Computed values

formula & space group & functional & result \\
\hline
tetragonal PdCrGeO$_6$ & P4$_2$nm, No. 102 & r2SCAN meta-GGA & average Bader volume of Pd 10.6 Å³; average Bader volume of Cr 6.8 Å³; average Bader volume of Ge 6.1 Å³; average Bader volume of O 10.8 Å³ \\
orthorhombic intermetallic Fe$_5$Zn$_3$ & Pmm2, No. 25 & r2SCAN meta-GGA & average Bader volume of Fe 12.3 Å³; average Bader volume of Zn 12.9 Å³ \\
hexagonal RbV$_3$Sb$_5$ (rubidium vanadium antimonide) & P6/mmm, No. 191 & r2SCAN+rVV10 & average Bader volume of Rb 29.4 Å³; average Bader volume of V 11.7 Å³; average Bader volume of Sb 34.5 Å³ \\
orthorhombic intermetallic Ca$_5$Ga$_9$ & Cmcm, No. 63 & r2SCAN meta-GGA & average Bader volume of Ca 14.8 Å³; average Bader volume of Ga 25.4 Å³ \\
tetragonal intermetallic Ti$_2$V$_2$In & I4/mmm, No. 139 & r2SCAN meta-GGA & average Bader volume of Ti 13.6 Å³; average Bader volume of V 15.9 Å³; average Bader volume of In 25.0 Å³ \\
orthorhombic ThNiSi$_3$ (thorium nickel silicide) & Cmmm, No. 65 & r2SCAN meta-GGA & average Bader volume of Th 21.1 Å³; average Bader volume of Ni 14.1 Å³; average Bader volume of Si 17.2 Å³ \\
triclinic C$_4$S$_3$Cl$_4$ & P$\bar{1}$, No. 2 & r2SCAN+rVV10 & average Bader volume of C 9.4 Å³; average Bader volume of S 22.6 Å³; average Bader volume of Cl 29.3 Å³ \\
inverse Heusler Mn$_2$NiIn & - & r2SCAN meta-GGA & average Bader volume of Mn 13.3 Å³; average Bader volume of Ni 14.9 Å³; average Bader volume of In 18.0 Å³ \\
tetragonal La$_2$TaIr$_4$Ge$_3$ (lanthanum tantalum iridium germanide) & P$\bar{4}$m2, No. 115 & r2SCAN meta-GGA & average Bader volume of La 20.3 Å³; average Bader volume of Ta 15.0 Å³; average Bader volume of Ir 22.5 Å³; average Bader volume of Ge 15.1 Å³ \\
monoclinic KAgBeCl$_4$ (potassium silver beryllium chloride) & P2$_1$/m, No. 11 & r2SCAN+rVV10 & average Bader volume of K 20.9 Å³; average Bader volume of Ag 19.4 Å³; average Bader volume of Be 1.8 Å³; average Bader volume of Cl 29.6 Å³ \\
monoclinic intermetallic Sr$_3$RhBi$_3$ & C2/m, No. 12 & r2SCAN+rVV10 & average Bader volume of Sr 21.4 Å³; average Bader volume of Rh 27.2 Å³; average Bader volume of Bi 44.0 Å³ \\
Cr3FeAs4 & P2/m & r2SCAN meta-GGA & average Bader volume of Cr 11.0 Å³; average Bader volume of Fe 11.4 Å³; average Bader volume of As 22.1 Å³ \\
hexagonal MnMoS$_4$ (manganese tetrathiomolybdate) & P$\bar{6}$m2, No. 187 & r2SCAN+rVV10 & average Bader volume of Mn 9.1 Å³; average Bader volume of Mo 12.5 Å³; average Bader volume of S 21.3 Å³ \\
monoclinic Cd$_3$O$_2$S & Cc, No. 9 & r2SCAN meta-GGA & average Bader volume of Cd 18.4 Å³; average Bader volume of O 15.0 Å³; average Bader volume of S 27.7 Å³ \\
tetragonal BaEu$_2$PdO$_5$ (barium europium palladium oxide) & P4/mbm, No. 127 & r2SCAN meta-GGA & average Bader volume of Ba 22.6 Å³; average Bader volume of Eu 14.5 Å³; average Bader volume of Pd 16.1 Å³; average Bader volume of O 12.6 Å³ \\
tetragonal Ba$_3$Lu$_2$O$_5$F$_2$ & I4/mmm, No. 139 & r2SCAN meta-GGA & average Bader volume of Ba 25.3 Å³; average Bader volume of Lu 11.6 Å³; average Bader volume of O 14.9 Å³; average Bader volume of F 17.2 Å³ \\
Hf3GeO8 & I-42m & r2SCAN meta-GGA & average Bader volume of Hf 9.8 Å³; average Bader volume of Ge 6.8 Å³; average Bader volume of O 11.7 Å³ \\
trigonal intermetallic Fe$_2$Rh & P$\bar{3}$m1, No. 164 & r2SCAN meta-GGA & average Bader volume of Fe 11.0 Å³; average Bader volume of Rh 16.6 Å³ \\
BiMgTi(PO4)3 & #161 & r2SCAN meta-GGA & average Bader volume of Bi 17.2 Å³; average Bader volume of Mg 5.1 Å³; average Bader volume of Ti 7.3 Å³; average Bader volume of P 2.9 Å³; average Bader volume of O 15.1 Å³ \\
TlSrTaS4 & P21/m & r2SCAN+rVV10 & average Bader volume of Tl 31.2 Å³; average Bader volume of Sr 19.2 Å³; average Bader volume of Ta 14.1 Å³; average Bader volume of S 33.0 Å³ \\
tetragonal intermetallic TaMn$_2$Fe$_5$ & I4/mmm, No. 139 & r2SCAN meta-GGA & average Bader volume of Ta 14.2 Å³; average Bader volume of Mn 12.5 Å³; average Bader volume of Fe 12.9 Å³ \\
monoclinic Rb$_2$Mn$_3$O$_4$ (rubidium manganese oxide) & C2/c, No. 15 & r2SCAN+U & average Bader volume of Rb 24.1 Å³; average Bader volume of Mn 12.2 Å³; average Bader volume of O 16.0 Å³ \\
rhombohedral Cs$_2$Cu$_3$AcF$_{12}$ (cesium copper actinium fluoride) & R$\bar{3}$m, No. 166 & r2SCAN meta-GGA & average Bader volume of Cs 34.5 Å³; average Bader volume of Cu 8.1 Å³; average Bader volume of Ac 20.3 Å³; average Bader volume of F 14.4 Å³ \\
tetragonal ordered Hf$_{0.2}$Ti$_{0.8}$Rh & P4/mmm, No. 123 & r2SCAN meta-GGA & average Bader volume of Hf 14.1 Å³; average Bader volume of Ti 9.4 Å³; average Bader volume of Rh 20.1 Å³ \\